r2SCAN+rVV10 predicts that K$_2$Li$_2$PaTe$_4$ [C2/m] has a net spin moment of 0.00 μB/atom.